Task: estimate the PBE0-D3(BJ) result for gaseous RhF2.
Answer: interatomic distance between the central rhodium atom and the fluorine atom of the ligand 1.838 Å, IAO charge on the central Rh 1.11 e and QTAIM charge on the central Rh 1.21 e

Task: estimate the ωB97X-D3(BJ) result for gaseous RhF4⁺ (singlet, cation of: rhodium tetrafluoride) (remark: a ground state's spin is unsure).
Answer: distance from the rhodium centre to a ligand fluorine atom 1.762 Å, θ_min(F–Rh–F) 109 deg and largest fluorine–rhodium–fluorine bond angle 110 deg

Q: What does ωB97X-D3(BJ) give for gaseous RhF2(OH)⁻ (doublet, anion of: difluoro(hydroxo)rhodium)?
A: The distance from the rhodium centre to a ligand fluorine atom is 1.965 Å, the distance between the rhodium and oxygen atoms is 1.908 Å, the F–Rh–F angle is 102 deg, the F-Rh-O bond angle (min.) is 87 deg and the ∠(F–Rh–O)_max is 171 deg.